Relaxed structures from a DFT study of antisite disorder in RuAl (Pm-3m); long-range order parameter 0.75, where 1 is ordered and 0 random, begun with parallel moments

They can include metastable forms, forms that only their symmetry keeps from distorting, and reference structures, such as a clean host or a free molecule. Many lattices were held, and may come from another functional. Learned potentials proposed many of the starting structures, and made any amorphous part.

A periodic cell (106 Al and 106 Ru atoms, net moment 6.6 μB), relaxed in PBEsol with the lattice free:
212
Lattice="-0.0083 -11.9792 5.9764 2.9982 -5.9932 -11.9638 15.0206 3.0075 2.9929" pbc="T T T"
Ru 4.611 -7.58 -10.509
Al 10.487 -4.486 -10.414
Ru 3.092 -8.989 -9.092
Ru 3.04 -6.023 -8.995
Ru 6.019 -6.014 -9.001
Ru 9.025 -6.014 -8.986
Ru 12.131 -6.018 -9.01
Al 6.083 -8.944 -8.902
Al 10.51 -7.52 -7.489
Al 10.553 -4.56 -7.546
Ru 4.474 -13.552 -7.42
Al 10.497 -10.456 -7.433
Al 13.386 -7.61 -7.356
Al 4.414 -7.437 -7.385
Al 7.611 -7.384 -7.365
Al 4.415 -4.686 -7.391
Al 7.613 -4.591 -7.433
Al 13.382 -4.388 -7.378
Al 16.513 -4.35 -7.378
Al 4.317 -10.477 -7.345
Al 7.648 -10.476 -7.329
Ru 5.97 -3.013 -6.234
Ru 5.988 -8.966 -6.131
Ru 15.012 -5.967 -6.111
Ru 9.092 -2.983 -6.088
Ru 2.996 -15.007 -5.967
Ru 2.83 -11.982 -5.976
Ru 11.954 -12.042 -6.014
Ru 5.976 -11.927 -6.043
Ru 2.944 -8.984 -5.975
Ru 2.825 -6.014 -5.952
Ru 6.018 -5.956 -5.968
Ru 11.952 -6 -6.022
Ru 3.008 -2.986 -6.03
Ru 11.919 -2.975 -5.953
Ru 6.03 -15.019 -5.899
Ru 8.995 -12.003 -5.88
Ru 11.995 -9.034 -5.923
Ru 9.031 -8.941 -5.933
Ru 9.036 -5.935 -5.919
Ru 15.004 -2.957 -5.853
Ru 15.024 -8.982 -5.839
Al 4.48 -16.613 -4.577
Al 7.585 -16.587 -4.556
Al 4.485 -13.371 -4.576
Al 13.465 -10.576 -4.564
Al 13.475 -7.363 -4.569
Al 16.546 -7.383 -4.552
Al 13.407 -4.565 -4.565
Al 16.593 -4.591 -4.587
Ru 7.538 -1.732 -4.635
Al 16.689 -1.431 -4.593
Al 10.498 -13.475 -4.457
Al 13.533 -13.49 -4.494
Al 16.561 -10.564 -4.532
Al 10.509 -10.465 -4.455
Al 4.482 -10.422 -4.494
Al 7.505 -10.406 -4.482
Al 4.509 -7.486 -4.505
Al 7.488 -7.453 -4.493
Al 10.515 -7.458 -4.468
Al 4.483 -4.489 -4.513
Ru 7.515 -4.286 -4.527
Al 13.37 -1.57 -4.497
Al 10.492 -1.463 -4.465
Ru 7.404 -13.508 -4.351
Al 10.506 -4.494 -4.446
Al 1.551 -4.369 -4.446
Al 5.959 -15.06 -2.958
Ru 3.305 -14.999 -2.988
Ru 8.943 -14.964 -2.998
Ru 11.975 -14.962 -3.004
Ru 3.038 -11.961 -2.992
Ru 12.018 -11.954 -3.018
Ru 6.026 -11.937 -3.019
Ru 9.012 -11.928 -2.987
Ru 6.009 -8.976 -2.998
Al 15.029 -9.014 -2.982
Ru 9.029 -8.942 -2.972
Ru 12.149 -8.945 -3.043
Ru 3.007 -5.976 -3.028
Ru 12.013 -5.971 -2.992
Ru 6.019 -5.919 -3.028
Ru 14.995 -5.917 -3.009
Al 15.09 -3.062 -3.028
Ru 12.021 -2.962 -2.971
Ru 5.96 -2.897 -2.99
Ru 9.043 -2.938 -2.952
Ru 3.003 -2.831 -3
Ru 15.005 -15.033 -2.945
Ru 15.006 -11.928 -2.904
Ru 3.038 -8.979 -2.937
Ru 8.977 -5.937 -2.934
Al 1.525 -4.508 -1.674
Al 1.433 -7.512 -1.572
Al 7.439 -7.5 -1.571
Al 10.608 -7.533 -1.588
Al 7.424 -4.432 -1.589
Al 10.594 -4.434 -1.563
Al 13.521 -1.494 -1.567
Al 13.43 -13.551 -1.539
Al 7.565 -13.364 -1.491
Al 10.546 -13.401 -1.548
Al 4.463 -13.284 -1.454
Al 1.49 -10.482 -1.539
Al 13.333 -10.463 -1.508
Al 4.511 -10.428 -1.467
Al 7.528 -10.412 -1.48
Ru 10.513 -10.424 -1.514
Al 4.546 -7.47 -1.545
Al 4.485 -4.501 -1.546
Al 1.432 -1.496 -1.529
Ru 16.473 -13.361 -1.382
Al 16.696 -10.572 -1.391
Al 13.443 -7.392 -1.433
Al 16.553 -7.388 -1.401
Al 16.584 -4.594 -1.392
Al 13.409 -4.549 -1.428
Al 4.521 -1.577 -1.397
Al 7.602 -1.638 -1.366
Ru 10.535 -1.292 -1.442
Ru 15.014 -2.992 -0.167
Ru 3.01 0.007 -0.176
Ru 15.021 -9.101 -0.129
Ru 2.961 -6.019 -0.139
Ru 6.074 -0.012 -0.13
Ru 9.041 -11.959 0.001
Ru 12.072 -11.964 0.014
Al 14.892 -11.954 0.026
Ru 2.999 -8.925 -0.011
Ru 11.997 -8.936 0.013
Ru 9.032 -8.814 0.006
Ru 5.998 -5.965 0.035
Ru 11.873 -5.955 0.044
Ru 14.967 -5.996 0
Al 9.061 -5.931 -0.019
Ru 9 -3.158 0.001
Ru 5.942 -3.079 0.024
Ru 2.95 -3.016 -0.005
Ru 11.98 -2.909 -0.019
Ru 0.009 -0.065 0.032
Ru 14.87 0.03 0.031
Al 12.115 0.059 -0.021
Ru 6.049 -11.965 0.055
Ru 2.981 -11.935 0.084
Ru 6 -8.891 0.11
Ru 8.949 -0.015 0.069
Al 4.52 -13.57 1.322
Al 1.38 -13.562 1.365
Al 4.494 -10.433 1.355
Al 7.623 -10.39 1.355
Al 1.464 -7.541 1.448
Al 13.589 -1.663 1.425
Al 4.564 -1.426 1.396
Al 10.508 -10.454 1.46
Ru 1.481 -10.409 1.461
Al 16.609 -10.401 1.503
Al 13.445 -10.347 1.507
Al 7.526 -7.412 1.513
Al 13.497 -7.449 1.499
Ru 4.347 -7.27 1.506
Al 1.588 -4.598 1.505
Al 13.496 -4.454 1.498
Al 7.465 -1.58 1.541
Al 10.367 -1.637 1.454
Al 10.408 1.603 1.514
Al 13.563 1.672 1.502
Al 10.584 -7.518 1.606
Ru 4.295 -4.681 1.572
Al 7.391 -4.432 1.604
Al 10.626 -4.381 1.615
Ru 15 -12.051 2.784
Al 6.217 -12.162 2.895
Al 2.902 -11.963 2.919
Ru 8.875 -12 2.95
Ru 12.037 -11.962 2.944
Ru 15.033 -8.955 2.93
Al 5.9 -8.799 2.926
Ru 9.011 -5.975 2.93
Ru 3.104 -8.992 3.032
Ru 9.001 -8.997 3.018
Ru 11.971 -9.017 3.038
Ru 0.106 -6.026 3.017
Ru 15.012 -5.98 2.988
Ru 12.016 -5.95 3.016
Ru 5.854 -2.999 2.999
Ru 8.988 -3.038 3.017
Ru 15.071 -2.889 2.98
Ru 12.037 -2.817 3.029
Al 15.076 -0.046 3.034
Ru 6.003 -6.021 3.054
Al 11.876 -0.029 3.126
Al 2.96 -6.059 3.207
Al 13.589 -10.407 4.36
Ru 10.479 -10.666 4.489
Al 1.407 -10.431 4.511
Al 7.604 -10.43 4.543
Ru 7.513 -7.499 4.476
Al 10.52 -7.466 4.502
Al 13.48 -7.495 4.468
Al 10.526 -4.486 4.523
Al 13.501 -4.464 4.488
Al 4.532 -10.451 4.571
Al 13.547 -1.622 4.642
Al 4.527 -7.481 4.726
Ru 15.058 -8.956 5.933
Ru 11.981 -9.094 5.982
Ru 6.042 -8.988 5.974
Ru 9.021 -8.992 5.977
Ru 12.026 -6.01 6.021
Ru 15.011 -5.996 5.966
Al 13.493 -7.502 7.501

A periodic cell (106 Al and 106 Ru atoms, net moment 7.5 μB), relaxed in PBEsol with the lattice free:
212
Lattice="-2.9964 6.0102 -11.9956 2.9925 -11.9873 -5.9804 -14.9462 -2.9915 -0.0022" pbc="T T T"
Ru -0.032 -5.976 -17.95
Al -7.578 -4.601 -16.598
Al -4.366 -4.566 -16.566
Al -13.486 -7.471 -16.459
Al -10.502 -7.501 -16.475
Al -1.477 -4.482 -16.525
Al -7.485 -7.515 -16.38
Al -4.415 -7.514 -16.421
Al -6.036 -3.151 -15.121
Ru -8.866 -2.946 -15.056
Ru -11.952 -8.981 -14.981
Ru -8.972 -8.998 -14.963
Ru 0.003 -6.091 -14.983
Ru -14.974 -5.962 -14.995
Ru -11.958 -5.973 -15.007
Ru -9.018 -6.041 -15.003
Ru -2.903 -6 -15.021
Ru -5.96 -5.884 -14.996
Ru -11.944 -2.953 -15.037
Ru -2.955 -3.011 -14.983
Al -7.594 -4.627 -13.593
Al -10.522 -4.402 -13.593
Ru -4.696 -1.652 -13.646
Ru -7.657 1.474 -13.613
Al -10.488 -10.506 -13.484
Al -10.546 -7.511 -13.516
Ru -13.474 -7.444 -13.507
Al -4.381 -7.353 -13.536
Al -4.34 -4.559 -13.527
Al -13.457 -4.471 -13.525
Al -1.429 -4.512 -13.465
Al -7.484 -1.561 -13.525
Al -1.489 -1.476 -13.475
Al -4.342 1.658 -13.547
Al -13.383 -10.397 -13.428
Al -1.554 -7.409 -13.366
Al -16.504 -1.569 -13.381
Al -13.364 -1.547 -13.441
Ru -10.397 -1.517 -13.442
Ru -7.566 -7.393 -13.326
Al -5.967 0.106 -12.215
Ru -14.928 0.016 -12.086
Ru -11.951 -8.95 -11.965
Ru -8.933 -8.93 -11.994
Al -5.96 -8.88 -12.036
Ru 0.03 -8.923 -11.997
Ru -14.928 -5.966 -11.995
Ru -11.892 -5.959 -11.972
Ru 0.043 -5.973 -11.972
Ru -6 -5.836 -11.966
Ru -8.844 -3.153 -12.002
Ru -14.947 -3.002 -12.005
Ru -11.929 -2.989 -11.998
Ru -2.999 -2.993 -12.031
Ru -11.921 0.016 -11.954
Ru -8.892 -0.043 -12.016
Ru -3.134 -0.029 -12.028
Ru -6.005 2.884 -12.022
Ru -14.925 3.056 -12.023
Ru -3.102 -8.941 -11.949
Al -9.075 -5.913 -11.889
Ru -2.973 -5.929 -11.945
Al -5.958 -3.115 -11.942
Ru -12.004 2.967 -11.937
Ru -8.99 3.05 -11.924
Ru -2.922 3.048 -11.916
Al -16.351 1.621 -10.588
Al -4.426 1.57 -10.622
Al -4.578 4.527 -10.618
Al -7.426 -10.47 -10.468
Al -4.484 -10.463 -10.478
Al -10.542 -10.422 -10.495
Al -13.446 -7.465 -10.473
Ru -10.424 -7.522 -10.476
Al -1.472 -7.425 -10.481
Al -13.467 -4.47 -10.468
Al -1.459 -4.485 -10.453
Al -16.417 -1.585 -10.546
Al -13.496 -1.499 -10.495
Al -10.465 -1.53 -10.462
Al -4.33 -1.549 -10.488
Al -1.534 -1.453 -10.486
Al -13.495 1.485 -10.509
Ru -10.453 1.526 -10.451
Al -7.549 1.627 -10.45
Al -13.436 -10.454 -10.446
Al -7.477 -7.439 -10.382
Al -4.425 -7.316 -10.438
Al -10.557 -4.379 -10.356
Al -7.617 -1.551 -10.449
Al -7.453 -4.463 -10.262
Al -4.372 -4.52 -10.35
Ru -5.922 -8.951 -9.054
Ru -11.884 -11.959 -8.972
Al -8.964 -12.025 -8.972
Ru -5.904 -12.013 -9.001
Ru -8.924 -9.051 -8.973
Ru -0.077 -9.004 -8.962
Ru -3.007 -8.914 -8.984
Ru -11.938 -6.008 -8.997
Ru -8.987 -5.978 -9.009
Ru -5.969 -5.958 -8.957
Ru 0.041 -5.996 -8.954
Ru -14.955 -5.931 -9.02
Ru -8.988 -2.98 -8.961
Ru -2.977 -2.997 -8.979
Ru -12.034 -2.947 -8.95
Ru -5.953 -2.812 -9.05
Ru -15.063 0.019 -9.036
Ru -11.985 0.011 -9.034
Ru -8.883 0.043 -9.004
Ru -3.164 0.134 -8.954
Ru -5.831 2.893 -8.975
Al -2.994 3.137 -9.034
Ru -11.943 -8.96 -8.876
Ru -2.94 -5.987 -8.903
Ru -15.002 -2.969 -8.894
Al -5.928 -0.035 -8.907
Ru -8.964 3.077 -8.848
Ru -1.701 -10.553 -7.56
Al -1.574 -1.551 -7.58
Al -10.519 1.436 -7.569
Al -10.466 -10.493 -7.479
Ru -7.43 -10.538 -7.548
Ru -4.298 -10.544 -7.54
Al 1.51 -10.457 -7.474
Al 1.409 -7.582 -7.537
Al -7.456 -7.469 -7.482
Al -13.538 -7.379 -7.546
Al -10.398 -7.421 -7.529
Al -4.479 -7.424 -7.456
Al -13.391 -4.556 -7.541
Al -10.522 -4.501 -7.483
Al -7.463 -4.48 -7.478
Al -4.488 -4.469 -7.471
Al -1.435 -4.471 -7.489
Al -10.506 -1.463 -7.497
Al -13.445 -1.395 -7.527
Al -7.457 1.531 -7.493
Al -1.517 1.57 -7.533
Al -10.565 -13.516 -7.396
Al -1.476 -7.468 -7.444
Al -7.551 -1.555 -7.422
Al -4.386 -1.556 -7.373
Al -4.474 1.56 -7.271
Ru -5.926 -9.051 -6.078
Ru -9.037 -3.01 -6.054
Ru -8.946 -11.983 -6.048
Ru -5.984 -12.041 -6.001
Ru -0.004 -11.99 -6.05
Ru -11.974 -11.874 -5.963
Al -12.012 -8.953 -5.985
Ru -8.999 -9.028 -6.048
Ru -2.977 -9.019 -5.96
Ru -0.063 -9.013 -6.011
Ru -8.974 -5.981 -5.988
Ru 0.03 -6.029 -5.954
Al -15.018 -3.018 -6.037
Ru -12.055 -2.98 -5.99
Ru -5.988 -2.971 -5.991
Ru -2.957 -2.998 -5.964
Ru 0.01 -2.876 -5.977
Ru -14.971 -0.023 -6
Ru -5.991 0.008 -5.966
Ru -2.858 0.045 -6.002
Ru -8.975 0.1 -6.029
Ru -2.993 -12.061 -5.939
Ru -11.965 -6.094 -5.859
Ru -5.99 -5.982 -5.872
Ru -2.936 -5.962 -5.943
Ru -11.971 0.06 -5.903
Al -7.583 -1.56 -4.652
Al -7.469 -10.479 -4.55
Al -7.518 -7.588 -4.612
Al -4.431 -7.463 -4.609
Al -7.558 -4.401 -4.586
Al -10.408 -1.539 -4.603
Al -13.642 -7.469 -4.492
Al -10.286 -7.458 -4.492
Al -1.443 -4.46 -4.488
Al -13.416 -4.45 -4.476
Al -10.448 -4.436 -4.51
Al -4.485 -4.385 -4.55
Al -13.499 -1.469 -4.532
Ru -4.393 -1.459 -4.508
Al -4.458 1.57 -4.537
Al -10.411 -10.539 -4.447
Al 1.396 -7.532 -4.442
Al -1.524 -1.57 -4.408
Al -1.553 1.609 -4.415
Ru -1.565 -7.525 -4.295
Ru -11.961 -8.852 -3.114
Al -6.071 -6.048 -3.058
Ru -14.971 -2.964 -3.077
Al -5.997 -0.167 -3.065
Ru -3.045 -5.864 -2.977
Ru -8.942 -2.982 -3.01
Ru -2.987 -3.009 -2.964
Ru -11.95 -2.86 -3
Ru -5.995 -2.882 -2.953
Ru 0.141 -2.935 -2.953
Ru -3.044 0.012 -3.002
Al -11.998 -6.062 -2.941
Ru -8.855 -5.974 -2.947
Ru -0.042 -6.024 -2.946
Ru -10.468 -4.522 -1.581
Al -13.465 -4.357 -1.459
Al -10.385 -1.558 -1.469
Al -1.473 -1.493 -1.494
Al -7.503 -4.435 -1.394
Al -7.555 -1.568 -1.396
Al -4.401 -1.556 -1.423

A periodic cell (106 Al and 106 Ru atoms, net moment 3.5 μB), relaxed in PBEsol with the lattice free:
212
Lattice="-0.0019 -5.9687 12.0351 -8.9745 8.9529 6.0191 -11.9763 -8.9619 -3.0114" pbc="T T T"
Al -13.465 -7.466 -1.622
Al -10.353 -7.609 -1.468
Al -6.204 -3.062 -0.059
Ru -12.037 -8.904 -0.015
Ru -14.899 -6.014 0.028
Ru -9.12 -6.009 0.051
Ru -8.862 -2.977 0.112
Al -12.1 -6.116 0.159
Al -4.582 -1.493 1.426
Al -10.558 -1.352 1.438
Al -7.46 -1.249 1.402
Al -7.562 -4.675 1.546
Al -16.451 -4.488 1.506
Al -4.492 -4.531 1.544
Al -13.443 -1.49 1.508
Al -1.403 -1.529 1.468
Al -4.42 1.579 1.513
Ru -13.731 -7.729 1.595
Al -10.477 -7.549 1.558
Al -10.476 -4.504 1.552
Al -13.506 -4.383 1.598
Ru -2.961 -0.01 2.776
Ru -12.035 -6.041 2.896
Ru -6.14 -2.926 2.873
Ru -3.06 -2.89 2.933
Al -8.957 -2.813 2.917
Ru -5.92 0.075 2.923
Ru -11.992 -8.994 3.009
Ru -14.945 -5.968 2.991
Ru -6.016 -5.969 2.995
Ru -17.914 -3.027 3.049
Ru -14.96 -2.978 3.036
Ru -11.825 -2.966 2.998
Ru -8.98 -0.062 3.031
Ru -17.927 -0.034 3.015
Ru -14.981 0.012 3.008
Ru -12.013 0.067 3.003
Ru -5.937 2.948 2.989
Ru -9.017 3.045 3.006
Al -8.913 -9.052 3.07
Ru -9.018 -6.057 3.07
Al -4.53 -4.426 4.425
Al -13.439 -10.545 4.547
Al -10.592 -4.589 4.478
Al -7.399 -4.555 4.497
Al -13.419 -4.44 4.513
Al -19.441 -1.541 4.527
Al -16.433 -1.503 4.543
Al -13.452 -1.483 4.508
Al -10.628 -1.311 4.524
Al -7.293 -1.307 4.516
Ru -4.311 -1.251 4.505
Ru -1.723 -1.322 4.535
Ru -4.31 1.31 4.544
Ru -16.464 1.446 4.507
Al -13.499 1.524 4.5
Al -10.483 1.504 4.53
Al -7.464 1.483 4.543
Al -10.461 4.472 4.54
Ru -13.456 4.611 4.522
Al -10.574 -10.557 4.566
Al -13.443 -7.381 4.569
Al -10.565 -7.386 4.579
Al -7.384 -7.374 4.595
Al -16.465 -4.477 4.562
Al -7.418 4.436 4.552
Ru -12.005 -8.983 5.95
Ru -8.962 -8.914 5.85
Ru -6.002 -2.938 5.931
Ru -15.056 -8.928 5.978
Ru -11.996 -5.957 6.04
Ru -14.942 -5.935 6.043
Ru -17.952 -2.966 6.016
Ru -14.908 -2.998 6.002
Ru -3.058 -2.996 5.99
Ru -11.875 -2.944 5.992
Ru -8.954 -0.13 6.034
Ru -14.975 0.034 6.012
Ru -5.941 2.943 5.989
Ru -12.018 3.032 5.987
Ru -8.991 2.983 5.997
Ru -14.978 3.058 5.971
Ru -8.954 5.936 6.042
Ru -11.989 -12.03 6.1
Ru -5.914 -5.925 6.08
Ru -8.973 -5.797 6.137
Al -9.055 -2.948 6.064
Ru -17.957 -0.048 6.135
Ru -12.031 0.07 6.05
Ru -11.978 5.958 6.062
Ru -5.92 0.006 6.215
Ru -3.053 -0.035 6.325
Al -10.398 -10.326 7.374
Al -10.553 -7.538 7.394
Al -7.539 -7.461 7.387
Al -16.351 -1.588 7.445
Al -13.498 -10.347 7.471
Al -13.468 -7.464 7.55
Al -16.478 -4.482 7.538
Al -10.71 -4.476 7.54
Ru -4.449 -4.519 7.546
Al -7.291 -4.403 7.485
Al -19.586 -1.582 7.489
Al -13.465 -1.513 7.545
Al -16.421 1.53 7.46
Al -13.496 1.512 7.54
Al -10.48 1.502 7.516
Al -7.578 1.596 7.468
Al -4.444 1.703 7.532
Al -10.441 4.423 7.538
Al -7.467 4.459 7.548
Al -16.384 -7.387 7.623
Al -13.465 -4.479 7.565
Al -1.615 -4.414 7.558
Al -4.514 -1.696 7.561
Al -7.456 -1.537 7.567
Al -10.593 -1.398 7.606
Al -11.848 -11.906 8.917
Ru -8.965 -3.157 8.898
Ru -9.175 -11.978 8.97
Ru -11.91 -9.025 9.011
Al -6.043 -8.995 8.978
Ru -8.925 -8.913 9.019
Ru -2.944 -6.063 9.036
Al -9.126 -5.994 8.991
Ru -14.978 -3.007 9.024
Ru -17.963 -2.863 9.024
Ru -15.087 -0.001 9.038
Ru -12.041 0.013 9.043
Ru -8.92 -0.011 8.979
Al -5.912 0.068 8.989
Ru -11.981 3.007 9.018
Ru -9.04 5.997 9.046
Ru -14.909 -8.988 9.062
Ru -11.871 -6.053 9.064
Ru -18.069 -6.001 9.053
Ru -14.954 -5.972 9.063
Al -5.791 -5.994 9.059
Ru -11.973 -2.99 9.051
Ru -2.974 -2.982 9.083
Ru -5.992 2.907 9.065
Ru -8.979 2.994 9.13
Ru -5.962 -3.026 9.181
Ru -7.415 -7.277 10.351
Al -7.627 -1.556 10.428
Al -10.505 1.418 10.401
Al -10.58 4.587 10.4
Ru -13.326 -10.556 10.549
Al -7.697 -10.646 10.493
Al -16.436 -7.502 10.515
Al -13.461 -7.482 10.546
Al -16.459 -4.488 10.524
Al -13.488 -4.482 10.531
Al -7.581 -4.489 10.524
Al -4.306 -4.461 10.546
Al -19.347 -4.374 10.509
Al -13.519 -1.53 10.509
Al -10.46 -1.528 10.459
Al -13.503 1.517 10.489
Al -7.463 1.497 10.507
Al -7.404 4.562 10.465
Al -10.429 -10.377 10.59
Ru -4.638 -7.612 10.642
Al -10.499 -7.546 10.639
Al -1.578 -4.527 10.558
Al -10.568 -4.41 10.606
Al -16.328 -1.588 10.622
Al -4.312 -1.475 10.555
Ru -5.983 -0.162 11.907
Ru -11.939 -0.013 11.922
Ru -8.904 -0.035 11.926
Ru -14.905 -8.998 12.048
Ru -18.024 -5.994 12.044
Ru -3.035 -6.02 12.03
Ru -11.996 -5.945 12.016
Ru -8.99 -5.938 11.987
Ru -5.959 -5.75 12.006
Ru -17.957 -2.983 12.023
Al -6.01 -2.954 12.021
Ru -11.864 3.003 11.975
Al -9.033 3.012 11.986
Ru -9.049 5.863 12.043
Ru -11.956 -9.003 12.076
Ru -14.997 -5.999 12.056
Ru -14.946 -3.017 12.096
Ru -2.955 -2.959 12.056
Ru -11.943 -2.93 12.063
Ru -8.968 -2.95 12.066
Ru -14.915 0.017 12.166
Ru -19.542 -4.624 13.389
Al -13.26 1.497 13.379
Al -16.446 -7.498 13.543
Al -16.495 -4.487 13.546
Al -13.464 -4.47 13.535
Al -16.552 -1.56 13.456
Al -13.371 -1.518 13.489
Ru -10.468 -1.289 13.539
Al -7.366 1.338 13.492
Ru -10.405 1.358 13.452
Al -10.503 -4.453 13.561
Al -7.609 -4.443 13.631
Al -7.532 -1.453 13.631
Al -4.416 -1.428 13.606
Ru -20.91 -5.939 15.017
Ru -14.997 -2.901 15.042
Ru -5.961 -0.021 15.039
Al -9.027 2.794 15.04
Ru -11.988 -2.899 15.058
Ru -11.941 0.097 15.125
Ru -8.934 0.061 15.137
Al -10.489 1.428 16.709
Al -7.374 1.389 16.659
